Computed values

## SnSr5Te6 (C2/m)
r2SCAN+rVV10 results
ΔH_f: -1.72 eV/atom

## B6Ba2FNa3O12 (P63/m)
r2SCAN shifted to the HSE06 gap results
ordinary-ray index of refraction at a wavelength of 589 nm: 1.63
refractive index n_c at 589 nm: 1.55